Compound	Space group	System	Functional	Remark	Result
elementary step SiHF3* + * → SiHF2* + F* on Mo5Si3(110) with Si termination	-	-	rev-vdW-DF2	this method missed its lab check	activation barrier from the adsorbed reactant 0.91 eV; energy of the transition state relative to the gas-phase reactant 0.68 eV
hydroxylated (0001) surface of α-Al2O3 at a bridging OH coverage of 15.3 nm⁻²	-	band of the O-H stretch of OH bonded to two Al (the lower in wavenumber of 2 such; one mode per cell) at the reacting site before the step O-H* + Si(nPr)Cl3 → O-Si(nPr)Cl2* + HCl, 1.4 nm² cell	rev-vdW-DF2	-	mean length of the stretching bonds 0.972 Å
(0001) surface of ruthenium with every fcc hollow occupied by one hydrogen atom	-	N atom (in C12H31MoN4, which has no bond to the surface; bonded to H, 2 C and Mo) of reacted Mo(NtBu)2(NMe2)2 (turned into C12H31MoN4 (with H from the slab, with no bond to the surface)), coverage 0.63 per nm²	RPBE ΔSCF on r2SCAN+rVV10 geometries	not checked against measurements; other products may be lower; a charge-transfer final state, so the main line may lie higher	core-level N 1s binding-energy shift (relative to N bonded to 2 C and Mo in gaseous Mo(NtBu)2(NMe2)2, after adding the adsorbate-free surface's work function) 2.59 eV
hydroxylated α-cristobalite SiO2(101) (single silanols, 4.9 OH/nm²)	-	band of the antisymmetric N-H stretch of NH2 bonded to Hf (one mode per cell) at the reacting site after the step O-HfBr3* + NH3 → O-HfBr2(NH2)* + HBr (earlier: HfBr4 binds at O-H and loses Br as HBr), 1.6 nm² cell	r2SCAN+rVV10	such values missed their lab check in r2SCAN+rVV10; the product may have lower forms	harmonic wavenumber 3564 cm-1; anharmonic wavenumber (Morse estimate) 3407 cm-1; harmonic wavenumber with D in place of H 2625 cm-1
Si0.5Ge0.5(100)-(2×1), with one H on each dimer atom	-	band of the antisymmetric deformation of CH3 bonded to Si (6 modes per cell) at the reacting site after the step Si-H* + SiMe3(NMe2) → Si-SiMe3* + HNMe2, 1.2 nm² cell	r2SCAN+rVV10	not checked against measurements; one random arrangement of the alloy; the product may have lower forms	infrared intensity (per cell, field normal to the surface) 7.5 km/mol
Ta2AlC	No. 194	fluorine diffusing interstitially, at the highest saddle for diffusion within the (001) plane, F next to 2 Al and 1 Ta	r2SCAN meta-GGA	rough, from a coarse k-mesh	relaxation volume 6.5 Å³
ordered Hf0.5Zr0.5O2	No. 7	substitutional silicon on the hafnium site adjacent to substitutional silicon on the hafnium site, polar orthorhombic phase, Hf and Zr in alternate (001) planes, charge -1, spin 1/2, about C1 symmetry, nucleus: Si with 5 O at 1.71 to 1.83 Å, part of the defect, 6.45 Å from the atom with the most spin	HSE06 hybrid DFT	this charge is never the stable one; the isotropic part lacks core polarization	principal ²⁹Si hyperfine value (smallest in size) 0.09 MHz; principal ²⁹Si hyperfine value (middle in size) 0.11 MHz; principal ²⁹Si hyperfine value (largest in size) -0.25 MHz
gaseous Ti(SiH3)(OMe)3	-	name: trimethoxo(silyl)titanium	binary-encounter-Bethe (BEB) theory on G0W0 levels//ωB97X-D3(BJ)	not checked against measurements	peak total electron-impact ionization cross section 23.3 Å²; electron energy at the peak of the ionization cross section 76 eV
antipolar orthorhombic (Pbca) HfO2 with La on 3.12% of the cation sites and P on 3.12% of the cation sites	-	stress-free, one quasi-random Hf30LaPO64 cell	DFT-LDA	not checked against measurements	shortest edge of the pseudocubic cell 4.966 Å; middle edge of the pseudocubic cell 5.039 Å; longest edge of the pseudocubic cell 5.201 Å
amorphous In-Ga-Zn oxide (In:Ga:Zn = 3:2:1)	-	O atom (bonded to 3 In and 1 Ga; 3.61 Å from the defect) at an O vacancy holding one H (charge -1; as H on metal; the missing O was bonded to 2 In and 1 Ga; nearest metals Ga at 1.7 Å, In at 1.8 Å, In at 2.2 Å, Ga at 3.1 Å and Ga at 3.4 Å)	HSE06 on r2SCAN geometries	such values missed their lab check; a learned potential made the glass; it may ionize in a larger cell; metals trap two of the electrons, and in HSE06 such forms are almost never as stable as charge +1	quadrupole coupling C_Q of ¹⁷O -1.97 MHz
MgO	-	substitutional gold on the magnesium site, net spin 0 μB at charge +3 and 1 μB at charge +2	HSE06 hybrid DFT	such values missed their lab check	relaxation energy (charge +3, from the geometry of charge +2) 1.47 eV; Huang Rhys factor (charge +3, from the geometry of charge +2) 20; effective phonon energy (charge +3, along the +3/+2 configuration coordinate) 69 meV; relaxation energy (charge +2, from the geometry of charge +3) 1.62 eV; Huang Rhys factor (charge +2, from the geometry of charge +3) 24; effective phonon energy (charge +2, along the +3/+2 configuration coordinate) 63 meV
V2N	No. 162	vacancy-mediated iridium diffusion, on V's site, paired with a vacancy of V	r2SCAN meta-GGA	-	Bader charge of Ir (at the transition state) -0.54 e; magnetic moment of Ir (at the transition state) 0.03 μB; relaxation volume (at the transition state) 2.1 Å³; shortest Ir-N distance (at the transition state) 2.02 Å; shortest Ir-V distance (at the transition state) 2.63 Å
YAl3N4	No. 8	substitutional potassium on the yttrium site, an ordered alloy, with the pure elements as reservoirs	r2SCAN with HSE06 band edges	not checked against measurements	formation energy with Fermi level in mid gap 7.51 eV; most stable charge with Fermi level in mid gap -1 e
GaAs	No. 216	Be_Ga at the Ga core of the perfect 60° dislocation, Burgers vector 1/2⟨110⟩, line along ⟨110⟩, glide plane (111), core structure: glide set, with a 5/7 ring and a single period, one defect per 16.0 Å of line	HSE06 on r2SCAN geometries	the same calculation in r2SCAN missed its lab check in Si; includes the potential of a charged line, which depends on the cell	binding energy to the dislocation (positive if they attract, charge -1) 0.30 eV
amorphous TeO2	-	reaction Te-O + NH3 → Te-NH2 + H-O of one molecule with one Te-O bond, at one 1.99 Å bond picked as typical, with the attacked Te bonded to 4 O, and the leaving O to 2 Te at an angle of 126° to the bond, in the product	r2SCAN+rVV10	a learned potential made the glass; other bonds change too	Bader charge of the attacked Te 2.22 e; Bader charge of the leaving O -1.25 e; Bader charge of the molecule's N -1.30 e; Bader charge of the transferred H 0.65 e
Ru-for-Rh substitution at the coincidence-site-lattice interface of RhAl(110) with O-terminated α-quartz SiO2(0001)	-	most stable site, one solute atom per 1.25 nm², matched at 10:6 surface cells, rotated by 0°, SiO2 strained by 0.9% and -1.1%	r2SCAN meta-GGA	an idealized interface, with no sites tried inside the SiO2; the partner has distorted	shortest Ru-Rh distance from the solute 2.60 Å; shortest Ru-Al distance from the solute 2.84 Å; shortest Ru-O distance from the solute 3.02 Å; Bader charge of the Ru solute 0.14 e; Hirshfeld magnetic moment of the Ru solute 1.97 μB; Voronoi volume of the Ru solute 17.0 Å³
cristobalite-like GeSe2	No. 122	substitutional erbium on the germanium site	DD-RSH-CAM	this method missed its lab check	highest stable charge 1 e; lowest stable charge -1 e
the reaction Al(CH3)2Cl* → Al(CH3)Cl* + CH3* on Al/Sc-terminated Al3Sc(111) precovered with 8.6 CH3 per nm²	-	1.16 nm² cell	harmonic transition-state theory on rev-vdW-DF2	this method missed its lab check on clean surfaces' barriers; may be too fast, as any rise to the separated fragments isn't counted	log10 of the forward rate constant in s⁻¹ (200 °C) -12.1; log10 of the forward rate constant in s⁻¹ (300 °C) -8.1; log10 of the forward rate constant in s⁻¹ (400 °C) -5.2; log10 of the reaction probability per collision from the gas (300 °C, if the layer doesn't block it) -20.1
reaction Ta((CH3)3CN)(N(CH3)2)(NH3)* → Ta((CH3)3CN)(N(CH3)2)(NH2)* + H* on N-terminated ε-TaN(10-11)	-	-	RPBE//rev-vdW-DF2	this method puts whole depositions too far uphill	reaction energy (each species adsorbed separately) -1.46 eV
In-Ga-O in the amorphous phase (In:Ga at. ratio 1:1)	-	O atom (bonded to 2 In and 1 Ga; 3.08 Å from the defect) at an O vacancy holding two H (charge 0; as two H on metals; the missing O was bonded to 2 In and 2 Ga; nearest metals Ga at 2.2 Å, Ga at 2.2 Å, In at 2.3 Å, In at 2.8 Å and In at 3.4 Å)	r2SCAN meta-GGA	not checked against measurements; a learned potential made the glass; with the core hole its sign may differ	initial-state O 1s binding-energy shift (relative to its element's mean in the defect-free film) 0.30 eV; initial-state O 1s binding-energy shift (relative to the same atom without the defect) 0.04 eV
Rh atom dissolved interstitially in amorphous GeO2	-	mean over cells' lowest sites	PBEsol on r2SCAN geometries	not checked against measurements; a learned potential made the glass; this method may prefer other sites	transition level above valence band (+2/+1) 1.22 eV; transition level above valence band (+1/0) 1.99 eV
4H-SiC	No. 186	tantalum in an interstitial position, 4H polytype, charge +2, spin 1/2, about Cs symmetry, nucleus: Ta with 6 C at 2.03 to 2.50 Å and 5 Si at 2.26 to 2.51 Å, part of the defect and with the most spin	HSE06 hybrid DFT	transition-metal guests' couplings missed their lab check; much of the isotropic part may be the PAW potential's error; the PAW potential made test molecules' isotropic parts too large; the orbital term is left out, and may be large; the isotropic part lacks core polarization; in a test radical the isotropic part was over 25% off the all-electron value	principal ¹⁸¹Ta hyperfine value (smallest in size) -139 MHz; principal ¹⁸¹Ta hyperfine value (middle in size) -143 MHz; principal ¹⁸¹Ta hyperfine value (largest in size) -243 MHz
clean Re(0001)	-	ordered monolayer of the phosphonic acid C10H6F17O3P (R-PO(OH)2 → RPO3H* + ½ H2, R = 1H,1H,2H,2H-perfluorodecyl), 3.05 molecules per nm², 1 per cell	rev-vdW-DF2	not checked against measurements	reaction energy per molecule (from the uncoated surface and the gas, negative if favourable) -2.77 eV; reaction energy per area (from the uncoated surface and the gas, negative if favourable) -8.4 eV/nm²; work function of the uncoated surface 5.26 eV
gas-phase dissociative ionization e⁻ + Ti(SiMe3)(OMe)3 → Ti(OMe)3⁺ + SiMe3 + 2 e⁻	-	-	PBE0-D3(BJ)//ωB97X-D3(BJ)	not checked against measurements	thermochemical threshold energy at 0 K 8.58 eV
H interstitial near the interface of a-SiO2 and the (-201) face of β-phase Ga2O3	-	0.1 Å into the β-Ga2O3 from interface 2, bonded to 1 O at charge +1, bonded to 1 Ga at charge -1	HSE06 hybrid DFT	one site in one model; one charge is only metastable; the H stays a proton, with its electrons on the stack's own atoms; this method missed its lab check; includes rebonding	vertical level above valence band of β-Ga2O3 (charge 0 to +1) 2.43 eV; relaxation energy after the vertical transition (charge 0 to +1) 2.97 eV; mass-weighted displacement ΔQ between the charge states (+1/0) 6.1 amu^½ Å
gas-phase reaction Cu(hfac)(PH3) → Cu(hfac) + PH3	-	hfac: hexafluoroacetylacetonato	a collision-limit estimate on CCSD(T)//PBE0-D3(BJ)	not checked against measurements	log10 of an upper bound on the high-pressure rate constant in s⁻¹ (200 °C) 1.0; log10 of an upper bound on the high-pressure rate constant in s⁻¹ (300 °C) 3.8; log10 of an upper bound on the high-pressure rate constant in s⁻¹ (400 °C) 5.8
monoclinic ZrO2	P21/c	Cl on O's site next to La on Zr's site, charge +1, spin 1/2, on the O site with 3 Zr at a mean 2.09 Å, about C1 symmetry, nucleus: O with 4 Zr at 2.17 to 2.28 Å, 2.8 Å from the atom with the most spin	PBEsol on HSE06 geometries	this charge is never the stable one	isotropic ¹⁷O hyperfine coupling a -3.67 MHz; axial ¹⁷O hyperfine coupling b (A∥ = a + 2b) -5.44 MHz; quadrupole coupling eQVzz/h of ¹⁷O -0.95 MHz; net spin on the atom (in its Voronoi cell) 0.033 electrons
ferroelectric LiNbO3	R3c	Fe on Nb's site	r2SCAN meta-GGA	-	local moment on the Fe atom (charge +3, in its PAW sphere) 2.19 μB; local moment on the Fe atom (charge 0, in its PAW sphere) 2.38 μB; local moment on the Fe atom (charge -2, in its PAW sphere) 4.07 μB; local moment on the Fe atom (charge -3, in its PAW sphere) 3.69 μB
zinc-blende SiC (3C, F-43m) with 3.12% Se substitution on the C sublattice (1.5×10²¹ dopants/cm³)	-	periodic array of neutral dopants, at the undoped r2SCAN lattice, no spin-orbit coupling	LAK on r2SCAN geometries	not checked against measurements	shift of the valence band edge on doping (aligned at the host's cores) -0.077 eV; spectral weight kept by the valence band edge 99 %; share of the valence band edge on Se 3.0 %; shift of the conduction band edge on doping (aligned at the host's cores) -0.268 eV; spectral weight kept by the conduction band edge 98 %; share of the conduction band edge on Se 2.8 %
clean W(110)	-	reaction OH* → O* + H* (ligand's decomposition on a metal; following H2O → OH* + H), 1.13 nm² cell	transition-state theory on RPBE//r2SCAN+rVV10	not checked against measurements	log10 of the rate constant of crossing the barrier in s⁻¹ (100 °C) 8.4; log10 of the rate constant of crossing the barrier in s⁻¹ (200 °C) 9.4; log10 of the rate constant of crossing the barrier in s⁻¹ (300 °C) 10.1; log10 of the rate constant of crossing the barrier in s⁻¹ (400 °C) 10.5
SiO2 on 4H-SiC(1-100)	-	O atom (bonded to 1 C at 1.44 Å and 1 Si at 1.62 Å with an angle of 122°; 2.6 Å from the defect's centre; 1.0 Å into the amorphous SiO2 from the interface) at a Si dangling bond (backed by three C) (charge 0; spin moment 1 μB; 0.4 Å into the 4H-SiC from the interface) in a stack	PBEsol ΔSCF on HSE06 geometries	atoms' shifts narrowly missed their lab check; one small model of the interface	initial-state part of the O 1s shift (relative to the same atom without the defect) -0.01 eV; final-state (screening) part of the O 1s shift (relative to the same atom without the defect) -0.13 eV
cyclo[CCH2CH2CHCHCH2CH2CH] adsorbed on Al/Cu-terminated θ-CuAl2(101)	-	-	rev-vdW-DF2	-	net Bader charge on the adsorbate -0.72 e; work function change on adsorption (one adsorbate per 1.41 nm²) -0.37 eV; highest harmonic wavenumber of the adsorbate 3053 cm-1